{"compound": "zinc-blende GaP", "space_group": "F-43m", "system": "W substituting for Ga, 1 in 16", "method": "r2SCAN+D3(BJ)", "net spin magnetisation per cell [μ_B]": 1, "maximum atom-resolved spin moment [μ_B]": 0.540}
{"compound": "monoclinic Cu2Ti3O8", "space_group": "C2/m", "system": "neutral missing Ti atom (site 1 of 2), 26-atom cell", "method": "r2SCAN meta-GGA", "remark": "not the ground state", "net spin magnetisation per cell [μ_B]": 0.061, "maximum atom-resolved spin moment [μ_B]": 0.029}